Relaxed structures from a DFT study of these cases:
- a Ga vacancy with added 2 H near the interface of Al2O3 on As-terminated In0.5Ga0.5As(001)
- a Ga vacancy near the interface of Al2O3 on As-terminated In0.5Ga0.5As(001)

They can include metastable forms and reference structures, such as a clean host or a free molecule. Learned potentials proposed many of the starting structures, and made any amorphous part.

A periodic cell (Al58As56Ga23H6In24O81, charge -1), relaxed in r2SCAN:
248
Lattice="11.849 0 0 0 11.7451 0 -0.5169 -0.4714 31.2563" pbc="T T T"
As 0.944 0.747 0.218
As 7.945 2.073 0.23
As 4.143 4.698 0.188
As 8.127 7.742 0.246
As 10.663 4.837 0.39
H 5.252 5.722 0.377
As 0.684 6.51 0.486
As 3.481 9.361 0.631
As 9.612 9.702 0.628
In 11.816 2.762 1.568
In 5.799 8.718 1.563
Ga 2.658 11.473 1.607
Ga 8.533 0.007 1.74
In 5.731 2.941 1.692
Ga 2.637 5.713 1.89
Ga 9.019 5.942 1.851
In 11.699 8.615 1.888
As 4.116 1.306 3.014
As 10.095 1.386 3.1
As 7.402 4.423 3.107
As 4.197 7.18 3.174
As 7.267 10.178 3.201
As 1.435 4.125 3.292
As 1.404 10.136 3.305
As 10.146 7.285 3.513
Ga 8.707 2.834 4.575
In 5.673 11.668 4.646
Ga 2.862 2.734 4.68
In 5.733 5.722 4.701
Ga 2.819 8.63 4.672
In 11.596 11.627 4.677
In 11.746 5.656 4.786
Ga 8.662 8.757 4.772
As 1.427 1.315 6.118
As 7.342 1.367 6.077
As 10.048 4.229 6.146
As 4.144 10.137 6.124
As 4.19 4.205 6.17
As 1.474 7.193 6.183
As 7.298 7.237 6.166
As 10.045 10.187 6.206
Ga 8.678 -0.082 7.621
In 11.691 2.795 7.623
Ga 2.821 5.702 7.625
Ga 8.709 5.758 7.592
In 11.674 8.671 7.637
Ga 2.763 11.575 7.582
In 5.791 2.774 7.661
In 5.721 8.701 7.669
As 4.165 1.247 9.047
As 10.071 1.342 9.084
As 1.411 4.295 9.087
As 7.377 4.3 9.084
As 4.113 7.21 9.095
As 10.059 7.2 9.086
As 1.407 10.175 9.082
As 7.338 10.19 9.103
Ga 2.773 2.724 10.437
In 5.775 5.796 10.533
In 5.733 -0.161 10.642
In 11.664 -0.113 10.584
Ga 8.763 2.845 10.553
In -0.139 5.83 10.623
Ga 2.659 8.629 10.577
Ga 8.714 8.711 10.562
As 4.332 4.031 11.842
As 1.403 1.416 12.016
As 7.378 1.393 12.014
As 7.322 7.262 12.036
As 4.15 10.026 12.017
As 10.14 4.24 12.055
As 1.568 7.083 12.103
As 10.118 10.138 12.066
H 3.371 4.865 12.647
Ga 2.785 -0.157 13.324
Ga 8.69 5.719 13.395
In -0.097 8.548 13.437
Ga 8.755 -0.052 13.454
In 5.844 2.791 13.626
In -0.043 2.927 13.68
In 5.627 8.518 13.676
As 3.899 6.701 14.609
As 4.131 1.218 14.845
As 7.385 10.205 14.831
As 1.353 10.284 14.832
As 10.022 7.115 14.885
As 10.082 1.438 15.038
As 7.317 4.465 15.074
As 1.562 4.274 15.265
H 3.219 7.681 15.56
Ga 8.728 8.719 16.267
In 5.732 -0.195 16.351
Ga 8.723 2.997 16.445
In 11.478 -0.243 16.487
Ga 2.704 2.422 16.459
In 5.38 5.688 16.514
In -0.216 5.78 16.499
Ga 2.496 9.852 16.991
As 6.506 7.922 17.527
As 0.648 8.133 17.649
H 8.511 0.374 17.703
As 7.392 1.396 17.734
As 1.861 0.442 17.812
As 4.533 3.379 17.83
As 10.441 9.5 17.923
As 4.788 9.701 18.003
As 10.009 4.558 18.259
H 0.798 7.824 19.13
Al 2.991 3.97 19.446
O 9.578 -0.203 19.778
O 1.397 4.686 19.756
O 6.89 5.884 19.837
Al -0.171 3.753 19.865
Al 6.928 7.83 19.915
O 0.026 1.96 19.965
Al 8.646 5.697 19.983
Al 1.594 1.026 20.144
Al 7.495 1.738 20.16
O 6.958 9.585 20.22
O 4.455 0.382 20.317
O 8.78 7.473 20.412
Al 10.416 1.068 20.51
O 9.151 2.35 20.529
Al 8.312 10.673 20.525
Al 5.563 10.802 20.501
O 3.817 5.174 20.559
Al 4.521 2.026 20.651
O 2.709 2.502 20.66
O 6.151 2.81 20.687
O 7.076 0.166 20.88
Al 5.481 5.738 20.878
Al 2.126 5.854 21.044
O 5.455 7.501 21.093
O 1.141 -0.118 21.349
O 2.628 7.53 21.408
O 11.159 3.851 21.603
O 8.756 4.959 21.62
O 0.383 6.39 21.61
Al 9.839 8.252 21.664
O -0.309 8.892 21.858
O 9.134 9.883 21.886
Al 9.341 3.324 22.028
Al 4.149 8.319 21.998
O 4.715 10.039 21.972
O 10.508 0.749 22.291
O 4.432 2.677 22.445
Al 6.192 3.319 22.441
O 6.249 5.126 22.41
Al 1.078 7.849 22.401
Al 0.644 10.391 22.406
O 1.996 4.764 22.495
Al 0.196 4.983 22.633
O 7.809 2.547 22.654
Al 2.723 3.185 22.686
Al 7.931 5.903 22.92
O 9.293 7.167 22.994
O 1.925 9.389 23.054
Al 9.742 10.867 23.217
Al 11.423 1.857 23.337
O 1.25 2.429 23.295
Al 4.798 10.981 23.532
O 5.895 0.744 23.741
O 10.106 3.001 23.688
O 4.108 7.717 23.708
O 11.404 10.727 23.84
O 8.47 0.023 24.009
Al 7.473 1.482 24.018
O 3.536 0.519 24.09
O 1.246 7.278 24.095
O 7.097 7.063 24.226
O 6.119 3.145 24.302
O -0.401 5.167 24.317
O 6.133 10 24.339
Al 4.641 1.942 24.414
O 8.318 4.857 24.386
O 9.059 9.436 24.536
O 3.239 3.294 24.592
Al 8.816 7.716 24.627
Al 2.593 8.557 24.561
Al 5.401 7.183 24.772
O 3.771 9.971 24.829
Al 9.96 4.3 24.904
Al 7.71 10.44 24.94
O -0.012 1.407 25.012
Al 6.682 4.621 25.092
Al 1.547 2.399 25.186
O 5.124 5.478 25.255
Al 0.836 6.052 25.324
Al -0.12 -0.277 25.407
Al 3.028 -0.294 25.648
O 7.904 1.664 25.808
Al 3.614 4.607 25.789
O 2.502 5.902 25.936
O 1.367 10.742 25.934
O 9.584 6.954 25.956
Al 5.316 9.85 25.963
O 4.947 1.966 26.247
O 1.003 3.706 26.214
O 2.468 1.306 26.264
O 5.33 8.092 26.301
O 2.251 8.437 26.32
O 10.328 0.042 26.484
O 9.869 3.455 26.452
Al 9.531 1.667 26.603
O 7.103 10.255 26.577
O 6.824 4.088 26.742
Al 6.558 2.325 26.759
O 0.315 6.696 26.901
O 4.418 11.11 26.861
Al 10.606 7.538 27.233
O 11.159 9.24 27.256
Al 1.153 9.553 27.338
O 3.521 3.85 27.436
Al 3.51 2.03 27.521
Al 2.163 6.977 27.471
Al 1.12 3.66 27.958
Al 5.218 7.619 28.036
Al 10.631 10.812 27.986
O 3.851 6.524 28.244
Al 7.692 10.015 28.24
Al 9.704 3.704 28.308
Al 6.768 4.845 28.335
O 9.386 1.929 28.374
O 6.904 2.017 28.423
O 6.602 6.58 28.408
O 8.412 8.463 28.354
O 0.47 11.122 28.37
O 1.856 2.128 28.595
Al 4.755 11.213 28.628
O 11.369 4.102 28.667
O 1.7 5.29 28.688
O 1.783 8.439 28.658
O 9.051 11.109 28.706
O 8.474 4.911 28.751
O 10.354 6.755 28.827
O 4.711 9.157 28.77
O 4.46 1.334 28.888
Al 3.633 4.885 28.964
O 6.55 11.167 28.997
Al 8.451 6.86 29.087
Al 8.003 0.801 29.204
O 5.434 4.096 29.201
O 2.979 11.033 29.166
Al 1.558 0.458 29.339
Al -0.072 5.729 29.342
Al 3.069 9.272 29.581
Al 5.673 2.352 29.698
H 9.528 9.429 30.457

A periodic cell (Al58As56Ga23H6In24O81, charge -1), relaxed in r2SCAN:
248
Lattice="11.849 0 0 0 11.7451 0 -0.5169 -0.4714 31.2563" pbc="T T T"
As 0.94 0.746 0.227
As 7.939 2.075 0.231
As 4.138 4.706 0.196
As 8.124 7.744 0.257
As 10.665 4.844 0.4
H 5.248 5.73 0.378
As 0.684 6.515 0.494
As 3.478 9.361 0.635
As 9.61 9.705 0.635
In 11.818 2.766 1.573
In 5.798 8.725 1.568
Ga 2.659 11.475 1.611
Ga 8.534 0.011 1.747
In 5.73 2.948 1.693
Ga 2.638 5.72 1.901
Ga 9.018 5.946 1.861
In 11.7 8.62 1.894
As 4.118 1.31 3.018
As 10.097 1.392 3.109
As 7.402 4.426 3.114
As 4.198 7.189 3.185
As 7.269 10.182 3.21
As 1.436 4.128 3.301
As 1.406 10.14 3.312
As 10.148 7.291 3.52
Ga 8.709 2.84 4.584
In 5.677 -0.068 4.651
Ga 2.866 2.737 4.686
In 5.738 5.73 4.708
Ga 2.821 8.638 4.683
In 11.602 11.633 4.684
In 11.746 5.66 4.792
Ga 8.668 8.762 4.78
As 1.435 1.318 6.129
As 7.346 1.374 6.087
As 4.148 10.148 6.131
As 4.194 4.21 6.174
As 10.05 4.236 6.157
As 1.474 7.197 6.191
As 7.306 7.241 6.176
As 10.054 10.192 6.215
Ga 8.689 -0.074 7.626
In 11.695 2.798 7.629
Ga 2.82 5.702 7.627
Ga 8.715 5.764 7.609
Ga 2.774 11.584 7.598
In 5.796 2.786 7.668
In 5.729 8.71 7.668
In 11.679 8.673 7.65
As 4.173 1.266 9.066
As 10.076 1.349 9.093
As 1.415 4.293 9.096
As 7.382 4.305 9.101
As 4.12 7.213 9.085
As 10.069 7.2 9.11
As 1.417 10.177 9.092
As 7.35 10.193 9.102
Ga 2.771 2.732 10.467
In 5.761 5.796 10.534
In 5.771 -0.132 10.638
In 11.67 -0.11 10.589
Ga 8.771 2.85 10.571
In -0.138 5.805 10.643
Ga 2.674 8.619 10.573
Ga 8.72 8.721 10.574
As 4.333 4.046 11.869
As 1.402 1.407 12.03
As 7.411 1.395 12.046
As 7.325 7.244 12.037
As 4.168 10.051 11.985
As 10.142 4.23 12.089
As 1.562 7.094 12.098
As 10.117 10.149 12.072
H 3.374 4.876 12.683
Ga 2.809 -0.155 13.328
Ga 8.697 5.723 13.426
In -0.093 8.577 13.436
Ga 8.812 -0.027 13.506
In 5.834 2.766 13.635
In 5.756 8.682 13.606
In -0.049 2.894 13.718
H 3.095 6.683 14.041
As 1.41 10.253 14.825
As 4.101 1.249 14.862
As 10.034 7.126 14.888
As 7.439 10.27 14.906
As 10.169 1.366 15.142
As 7.325 4.424 15.075
As 4.062 7.217 15.082
As 1.558 4.288 15.24
Ga 8.803 8.746 16.312
In 5.64 -0.212 16.377
Ga 2.805 8.929 16.366
Ga 2.637 2.459 16.502
Ga 8.723 2.93 16.471
In -0.269 5.691 16.482
In -0.107 -0.247 16.632
In 5.501 5.628 16.654
As 0.727 7.948 17.53
As 6.555 7.95 17.512
H 8.449 0.319 17.729
As 7.341 1.354 17.755
As 4.526 3.391 17.824
As 2.122 0.465 17.862
As 10.622 9.445 17.944
As 4.668 9.639 17.929
As 9.96 4.521 18.26
H 1.065 7.699 18.989
Al 2.97 3.958 19.45
O 9.592 -0.25 19.757
O 1.375 4.673 19.756
O 6.858 5.885 19.833
Al -0.198 3.747 19.858
Al 6.903 7.835 19.903
O -0.015 1.958 19.97
Al 8.614 5.696 19.976
Al 1.56 1.048 20.114
Al 7.465 1.736 20.174
O 6.93 9.602 20.193
O 4.496 0.388 20.334
O 8.752 7.473 20.412
Al 10.393 1.043 20.504
O 9.127 2.325 20.533
Al 8.309 10.663 20.52
O 3.795 5.176 20.557
Al 5.583 10.818 20.563
Al 4.503 2.023 20.689
O 2.703 2.517 20.698
O 6.128 2.815 20.701
O 7.099 0.163 20.926
Al 5.456 5.744 20.881
Al 2.105 5.853 21.039
O 5.436 7.51 21.088
O 1.118 -0.1 21.337
O 2.611 7.529 21.41
O 11.132 3.86 21.594
O 8.729 4.953 21.611
O 0.364 6.394 21.607
Al 9.829 8.244 21.658
O -0.323 8.896 21.856
O 9.111 9.869 21.888
Al 9.326 3.319 22.02
Al 4.129 8.322 22.001
O 4.711 10.04 21.992
O 10.482 0.733 22.289
O 6.228 5.134 22.414
Al 1.062 7.853 22.398
Al 0.633 10.4 22.392
O 4.42 2.676 22.472
Al 6.178 3.328 22.455
O 1.975 4.767 22.496
Al 0.175 4.984 22.628
O 7.793 2.551 22.661
Al 2.699 3.183 22.675
Al 7.916 5.901 22.917
O 9.281 7.161 22.992
O 1.915 9.396 23.047
Al 9.725 10.858 23.215
Al 11.407 1.843 23.331
O 1.229 2.43 23.295
Al 4.783 10.983 23.552
O 10.095 2.995 23.681
O 4.093 7.72 23.71
O 5.88 0.745 23.75
O 11.392 10.723 23.836
O 8.458 0.018 24.015
Al 7.462 1.477 24.019
O 3.521 0.519 24.099
O 1.227 7.288 24.095
O 7.083 7.06 24.228
O 6.107 3.151 24.312
O 11.433 5.168 24.315
Al 4.623 1.948 24.415
O 8.307 4.857 24.384
O 6.12 10.001 24.352
O 9.046 9.431 24.537
O 3.216 3.294 24.597
Al 8.804 7.711 24.626
Al 2.575 8.562 24.561
Al 5.385 7.184 24.773
O 3.756 9.972 24.837
Al 9.949 4.292 24.898
Al 7.699 10.437 24.949
O -0.029 1.4 25.01
Al 6.671 4.628 25.098
Al 1.53 2.399 25.186
O 5.109 5.479 25.26
Al 0.819 6.057 25.32
Al -0.136 -0.283 25.404
Al 3.012 -0.293 25.655
O 7.891 1.662 25.81
Al 3.598 4.607 25.79
O 2.483 5.901 25.936
O 1.351 10.74 25.938
O 9.566 6.956 25.962
Al 5.303 9.848 25.973
O 0.981 3.7 26.218
O 2.45 1.306 26.27
O 4.93 1.969 26.251
O 5.317 8.089 26.305
O 2.237 8.436 26.322
O 9.855 3.453 26.448
O 10.314 0.037 26.485
Al 9.519 1.663 26.601
O 7.093 10.251 26.586
O 6.815 4.092 26.747
Al 6.544 2.328 26.756
O 0.3 6.697 26.9
O 4.405 11.112 26.867
Al 10.593 7.536 27.237
O 11.145 9.239 27.262
Al 1.139 9.551 27.341
O 3.504 3.851 27.44
Al 3.495 2.031 27.523
Al 2.146 6.976 27.471
Al 1.103 3.658 27.961
Al 5.205 7.616 28.039
Al 10.618 10.811 27.989
O 3.835 6.523 28.246
Al 7.679 10.014 28.249
Al 9.69 3.703 28.301
Al 6.755 4.844 28.34
O 9.373 1.928 28.372
O 6.89 2.017 28.421
O 6.589 6.579 28.417
O 8.398 8.462 28.367
O 0.457 11.121 28.376
O 1.843 2.127 28.603
Al 4.743 11.214 28.633
O 11.353 4.099 28.672
O 1.683 5.288 28.693
O 1.77 8.438 28.661
O 9.039 11.109 28.712
O 8.462 4.908 28.758
O 10.343 6.752 28.832
O 4.699 9.155 28.772
O 4.445 1.335 28.892
Al 3.616 4.885 28.967
O 6.537 11.168 29.004
Al 8.44 6.858 29.094
Al 7.991 0.802 29.203
O 5.42 4.094 29.204
O 2.967 11.032 29.171
Al 1.546 0.457 29.344
Al -0.087 5.724 29.352
Al 3.058 9.27 29.582
Al 5.661 2.351 29.697
H 9.527 9.428 30.463

A periodic cell (Al58As56Ga23H6In24O81, net moment 1 μB), relaxed in r2SCAN:
248
Lattice="11.849 0 0 0 11.7451 0 -0.5169 -0.4714 31.2563" pbc="T T T"
As 0.948 0.733 0.231
As 7.955 2.06 0.237
As 4.156 4.702 0.206
As 8.141 7.741 0.259
As 10.687 4.853 0.409
H 5.266 5.727 0.382
As 0.709 6.52 0.501
As 3.495 9.357 0.64
As 9.629 9.701 0.632
In -0.012 2.765 1.564
In 5.822 8.723 1.556
Ga 2.677 11.474 1.608
Ga 8.552 0.005 1.744
In 5.752 2.946 1.692
Ga 2.66 5.72 1.906
Ga 9.039 5.949 1.866
In 11.721 8.625 1.89
As 4.139 1.31 3.016
As 10.117 1.39 3.102
As 7.425 4.423 3.113
As 4.231 7.189 3.181
As 7.289 10.175 3.209
As 1.456 4.122 3.297
As 1.43 10.14 3.311
As 10.172 7.294 3.52
In 5.699 -0.07 4.639
Ga 8.732 2.837 4.573
Ga 2.89 2.737 4.679
In 5.769 5.732 4.705
Ga 2.85 8.636 4.666
In 11.623 11.635 4.67
In -0.08 5.658 4.779
Ga 8.691 8.763 4.775
As 1.456 1.313 6.123
As 7.369 1.37 6.077
As 10.077 4.233 6.148
As 4.176 10.14 6.121
As 4.214 4.218 6.167
As 1.501 7.198 6.173
As 7.347 7.235 6.183
As 10.078 10.194 6.208
Ga 8.71 -0.074 7.612
In 5.819 2.789 7.642
In 11.714 2.793 7.611
Ga 2.845 5.717 7.611
Ga 8.761 5.758 7.609
In 11.71 8.674 7.622
Ga 2.799 11.572 7.576
In 5.764 8.713 7.653
As 4.194 1.26 9.028
As 10.1 1.344 9.082
As 1.453 4.286 9.073
As 7.405 4.304 9.08
As 4.158 7.214 9.08
As 10.132 7.205 9.115
As 1.431 10.175 9.087
As 7.382 10.191 9.096
Ga 2.799 2.714 10.426
Ga 8.787 2.849 10.537
In 5.808 5.799 10.524
Ga 2.787 8.687 10.541
In -0.16 -0.106 10.585
In 5.784 -0.124 10.602
In -0.09 5.75 10.636
Ga 8.754 8.716 10.558
As 4.341 4.043 11.821
As 1.407 1.439 12.01
As 7.402 1.413 12.005
As 7.349 7.278 12.015
As 4.194 10.098 11.994
As 10.141 4.24 12.065
As 1.518 7.245 12.077
As 10.13 10.156 12.067
H 3.364 4.857 12.627
Ga 2.788 -0.129 13.304
Ga 8.69 5.734 13.386
Ga 8.759 -0.027 13.464
In 5.847 2.798 13.609
In -0.146 8.616 13.552
In 5.68 8.595 13.608
In -0.06 2.921 13.688
As 3.872 6.832 14.459
As 4.131 1.234 14.823
As 7.384 10.243 14.843
As 1.353 10.34 14.837
As 9.999 7.111 14.913
As 7.291 4.497 15.045
As 10.051 1.466 15.055
As 1.535 4.306 15.224
H 3.186 7.82 15.393
Ga 8.698 8.731 16.276
In 5.713 -0.163 16.36
Ga 2.702 2.47 16.408
In 5.296 5.719 16.425
In 11.46 -0.204 16.503
Ga 8.686 3.038 16.463
In -0.218 5.785 16.52
Ga 2.475 9.892 16.999
As 6.447 7.925 17.49
As 0.637 8.157 17.643
H 8.477 0.418 17.713
As 7.351 1.436 17.749
As 4.514 3.48 17.73
As 1.857 0.482 17.786
As 10.426 9.52 17.917
As 4.763 9.722 17.993
As 10.005 4.557 18.262
H 0.791 7.858 19.125
Al 3.002 3.954 19.432
O 9.568 -0.202 19.766
O 1.4 4.667 19.755
O 6.879 5.873 19.814
Al -0.171 3.748 19.871
Al 6.91 7.813 19.893
O 0.012 1.956 19.96
Al 8.634 5.692 19.982
Al 1.582 1.026 20.123
Al 7.458 1.737 20.185
O 6.954 9.572 20.183
O 4.438 0.338 20.329
O 8.766 7.467 20.396
Al 10.397 1.07 20.507
O 9.124 2.348 20.526
Al 8.306 10.662 20.509
Al 5.562 10.773 20.509
O 2.734 2.472 20.568
O 3.814 5.151 20.559
O 6.076 2.775 20.709
Al 4.474 1.95 20.767
O 7.064 0.147 20.878
Al 5.472 5.726 20.864
Al 2.123 5.836 21.039
O 5.446 7.49 21.075
O 1.139 -0.123 21.328
O 2.625 7.514 21.402
O 11.148 3.847 21.605
O 8.739 4.954 21.617
O 0.375 6.382 21.598
Al 9.829 8.243 21.654
O -0.316 8.885 21.843
O 9.123 9.874 21.873
Al 9.326 3.32 22.028
Al 4.144 8.3 22
O 4.723 10.014 21.982
O 10.499 0.751 22.285
O 6.231 5.117 22.401
Al 1.073 7.843 22.388
Al 0.642 10.386 22.391
O 4.381 2.662 22.492
Al 6.164 3.317 22.457
O 1.982 4.771 22.51
O 7.783 2.541 22.642
Al 0.176 4.989 22.635
Al 2.715 3.231 22.821
Al 7.914 5.896 22.922
O 9.283 7.158 22.986
O 1.922 9.382 23.041
Al 9.731 10.854 23.209
Al 11.408 1.854 23.345
O 1.24 2.428 23.329
Al 4.792 10.963 23.542
O 5.885 0.74 23.73
O 10.087 2.998 23.689
O 4.1 7.7 23.709
O 11.397 10.719 23.824
O 8.463 0.015 24.003
Al 7.466 1.472 24.013
O 3.531 0.503 24.109
O 1.232 7.279 24.087
O 7.088 7.06 24.218
O 6.102 3.139 24.308
O 11.439 5.161 24.323
Al 4.636 1.919 24.441
O 8.3 4.849 24.388
O 6.13 9.999 24.351
O 9.056 9.429 24.526
O 3.228 3.294 24.638
Al 8.811 7.709 24.622
Al 2.583 8.549 24.558
Al 5.395 7.174 24.776
O 3.766 9.954 24.834
Al 9.947 4.297 24.911
Al 7.711 10.434 24.947
O -0.044 1.387 25.021
Al 6.673 4.607 25.11
Al 1.51 2.37 25.232
O 5.118 5.471 25.269
Al 0.817 6.068 25.323
Al -0.14 -0.305 25.402
Al 3.02 -0.316 25.661
O 7.896 1.652 25.806
Al 3.611 4.609 25.825
O 2.476 5.884 25.942
O 1.353 10.724 25.931
O 9.577 6.943 25.951
Al 5.316 9.836 25.972
O 2.46 1.283 26.283
O 4.943 1.947 26.262
O 0.973 3.671 26.251
O 5.328 8.078 26.307
O 2.24 8.42 26.319
O 10.31 0.017 26.483
O 9.855 3.445 26.453
Al 9.528 1.651 26.598
O 7.106 10.241 26.584
Al 6.556 2.307 26.771
O 6.816 4.071 26.756
O 0.3 6.691 26.906
O 4.412 11.092 26.87
Al 10.588 7.528 27.242
O 11.149 9.227 27.261
Al 1.143 9.537 27.34
Al 3.501 2.015 27.54
O 3.519 3.836 27.456
Al 2.146 6.963 27.478
Al 1.102 3.64 27.989
Al 5.21 7.601 28.041
Al 10.625 10.799 27.99
O 3.84 6.505 28.243
Al 7.692 9.996 28.247
Al 9.693 3.687 28.305
O 9.382 1.91 28.37
O 6.902 1.998 28.433
Al 6.76 4.828 28.35
O 6.593 6.564 28.423
O 8.414 8.442 28.352
O 0.465 11.109 28.374
O 1.855 2.112 28.617
Al 4.752 11.194 28.637
O 11.352 4.083 28.692
O 1.686 5.272 28.705
O 1.776 8.425 28.662
O 9.049 11.09 28.719
O 8.467 4.892 28.765
O 10.346 6.737 28.836
O 4.705 9.138 28.776
O 4.457 1.315 28.9
Al 3.622 4.873 28.98
O 6.548 11.147 29.005
Al 8.446 6.843 29.096
Al 8.002 0.781 29.208
O 5.43 4.076 29.216
O 2.975 11.016 29.173
Al 1.554 0.438 29.348
Al -0.087 5.711 29.364
Al 3.063 9.256 29.583
Al 5.671 2.333 29.706
H 9.544 9.422 30.46

A periodic cell (Al58As56Ga23H6In24O81, net moment 1 μB), relaxed in r2SCAN:
248
Lattice="11.849 0 0 0 11.7451 0 -0.5169 -0.4714 31.2563" pbc="T T T"
As 0.936 0.738 0.23
As 7.942 2.068 0.243
As 4.139 4.702 0.203
As 8.124 7.74 0.26
As 10.661 4.841 0.406
H 5.247 5.727 0.389
As 0.683 6.509 0.5
As 3.48 9.359 0.641
As 9.609 9.701 0.638
In 11.814 2.76 1.569
In 5.803 8.722 1.561
Ga 2.657 11.471 1.611
Ga 8.53 0.005 1.748
In 5.729 2.943 1.692
Ga 2.634 5.713 1.903
Ga 9.017 5.943 1.865
In 11.699 8.617 1.891
As 4.117 1.306 3.017
As 10.094 1.387 3.108
As 7.399 4.421 3.115
As 4.195 7.187 3.181
As 7.266 10.174 3.213
As 1.432 4.119 3.3
As 1.405 10.135 3.311
As 10.147 7.289 3.52
Ga 8.706 2.834 4.577
In 5.672 11.669 4.644
Ga 2.863 2.728 4.679
In 5.733 5.726 4.698
Ga 2.818 8.632 4.675
In 11.598 11.627 4.674
In 11.742 5.654 4.781
Ga 8.664 8.757 4.776
As 1.433 1.305 6.125
As 7.343 1.365 6.081
As 4.144 10.142 6.128
As 4.187 4.207 6.167
As 10.045 4.232 6.151
As 1.47 7.189 6.182
As 7.302 7.233 6.172
As 10.052 10.186 6.209
Ga 8.686 -0.081 7.611
In 5.792 2.78 7.647
In 11.693 2.792 7.607
Ga 2.816 5.697 7.613
Ga 8.709 5.758 7.595
In 11.678 8.666 7.632
Ga 2.771 11.572 7.593
In 5.726 8.705 7.655
As 4.167 1.266 9.053
As 10.075 1.345 9.075
As 1.41 4.288 9.08
As 7.372 4.3 9.085
As 4.116 7.207 9.076
As 10.062 7.202 9.096
As 1.415 10.156 9.092
As 7.346 10.187 9.092
Ga 2.772 2.739 10.444
Ga 8.759 2.84 10.536
In 5.759 5.792 10.516
In 5.767 -0.133 10.613
In 11.662 -0.121 10.56
In -0.143 5.803 10.608
Ga 2.683 8.603 10.569
Ga 8.717 8.719 10.558
As 4.326 4.05 11.859
As 1.405 1.396 11.998
As 7.407 1.393 12.02
As 10.118 4.241 12.049
As 7.323 7.24 12.021
As 4.16 10.056 11.971
As 1.535 7.082 12.094
As 10.108 10.155 12.057
H 3.373 4.883 12.674
Ga 2.798 -0.157 13.313
Ga 8.689 5.723 13.412
In -0.101 8.59 13.417
Ga 8.799 -0.024 13.48
In 5.854 2.782 13.603
In -0.102 2.858 13.617
In 5.757 8.688 13.573
H 3.076 6.684 14.006
As 4.14 1.235 14.815
As 1.404 10.259 14.814
As 10.017 7.147 14.865
As 7.434 10.276 14.888
As 4.044 7.224 15.043
As 10.145 1.378 15.13
As 7.327 4.434 15.063
As 1.381 4.166 15.333
Ga 8.792 8.762 16.297
Ga 2.816 8.937 16.337
In 5.655 -0.21 16.375
Ga 2.78 2.462 16.464
Ga 8.708 2.941 16.47
In 11.511 5.767 16.527
In -0.138 -0.246 16.597
In 5.503 5.661 16.614
As 0.733 7.983 17.528
As 6.556 7.96 17.506
H 8.448 0.329 17.732
As 2.065 0.539 17.822
As 7.339 1.365 17.765
As 4.564 3.451 17.807
As 10.611 9.463 17.937
As 4.667 9.633 17.911
As 9.957 4.509 18.271
H 1.056 7.722 18.987
Al 2.993 3.959 19.453
O 9.596 -0.236 19.753
O 1.392 4.673 19.753
O 6.861 5.896 19.828
Al -0.181 3.753 19.868
Al 6.904 7.845 19.906
O -0.006 1.964 19.972
Al 8.614 5.708 19.986
Al 1.57 1.059 20.119
Al 7.464 1.747 20.194
O 6.934 9.615 20.183
O 4.499 0.371 20.318
O 8.757 7.484 20.407
Al 10.397 1.054 20.509
O 9.13 2.338 20.532
Al 8.32 10.672 20.52
O 3.807 5.175 20.561
Al 5.602 10.823 20.594
Al 4.496 1.988 20.75
O 2.728 2.505 20.658
O 6.104 2.804 20.712
O 7.108 0.169 20.94
Al 5.462 5.754 20.886
Al 2.116 5.852 21.044
O 5.442 7.521 21.088
O 1.135 -0.109 21.318
O 2.621 7.529 21.409
O 11.137 3.871 21.596
O 8.729 4.961 21.615
O 0.374 6.397 21.603
Al 9.835 8.248 21.662
O -0.315 8.899 21.852
O 9.119 9.874 21.884
Al 9.33 3.328 22.026
Al 4.132 8.327 22.011
O 4.724 10.044 22.006
O 10.494 0.742 22.289
O 6.229 5.137 22.413
Al 1.071 7.857 22.396
Al 0.643 10.404 22.39
O 4.408 2.672 22.492
Al 6.175 3.334 22.466
O 1.979 4.772 22.502
Al 0.177 4.995 22.635
O 7.791 2.556 22.655
Al 2.708 3.208 22.75
Al 7.917 5.906 22.929
O 9.285 7.165 22.992
O 1.927 9.398 23.042
Al 9.73 10.852 23.224
Al 11.407 1.847 23.346
O 1.233 2.43 23.312
Al 4.79 10.982 23.571
O 5.886 0.75 23.746
O 10.097 3.003 23.684
O 4.099 7.719 23.715
O 11.402 10.728 23.833
O 8.466 0.023 24.015
Al 7.468 1.481 24.02
O 3.529 0.518 24.113
O 1.23 7.295 24.094
O 7.088 7.069 24.227
O 6.107 3.153 24.316
O 11.438 5.172 24.322
Al 4.632 1.942 24.436
O 8.306 4.858 24.391
O 6.13 10.009 24.365
O 9.054 9.439 24.533
O 3.221 3.3 24.616
Al 8.81 7.717 24.628
Al 2.58 8.565 24.567
Al 5.392 7.185 24.781
O 3.764 9.97 24.846
Al 9.952 4.299 24.909
O -0.035 1.398 25.022
Al 7.71 10.445 24.96
Al 6.675 4.623 25.114
Al 1.521 2.39 25.213
O 5.115 5.481 25.269
Al 0.817 6.075 25.325
Al -0.135 -0.29 25.41
Al 3.018 -0.298 25.669
O 7.894 1.662 25.813
Al 3.603 4.613 25.809
O 2.479 5.898 25.94
O 1.355 10.736 25.939
O 9.573 6.958 25.96
Al 5.314 9.847 25.987
O 0.977 3.689 26.239
O 2.455 1.301 26.282
O 4.938 1.966 26.262
O 5.325 8.089 26.313
O 2.239 8.433 26.325
O 10.312 0.031 26.489
O 9.856 3.453 26.454
Al 9.524 1.661 26.606
O 7.105 10.251 26.596
Al 6.552 2.322 26.772
O 6.817 4.085 26.759
O 0.3 6.701 26.908
O 4.412 11.109 26.877
Al 10.59 7.539 27.246
O 11.147 9.24 27.266
Al 1.141 9.549 27.347
Al 3.498 2.03 27.538
O 3.512 3.85 27.45
Al 2.148 6.975 27.479
Al 1.102 3.653 27.979
Al 5.208 7.612 28.047
Al 10.623 10.811 27.996
O 3.838 6.519 28.249
Al 9.692 3.7 28.309
Al 7.688 10.009 28.26
O 9.378 1.924 28.377
O 6.896 2.012 28.435
Al 6.757 4.841 28.353
O 6.592 6.577 28.425
O 8.41 8.456 28.366
O 0.463 11.121 28.378
O 1.85 2.125 28.616
Al 4.749 11.211 28.644
O 11.353 4.097 28.686
O 1.685 5.285 28.702
O 1.773 8.436 28.666
O 9.046 11.105 28.725
O 8.465 4.905 28.767
O 10.344 6.749 28.839
O 4.703 9.151 28.78
O 4.451 1.331 28.902
Al 3.618 4.884 28.977
O 6.544 11.162 29.014
Al 8.443 6.853 29.099
Al 7.998 0.796 29.213
O 5.424 4.09 29.217
O 2.972 11.029 29.18
Al 1.551 0.453 29.35
Al -0.085 5.724 29.357
Al 3.061 9.268 29.587
Al 5.665 2.348 29.708
H 9.522 9.425 30.466
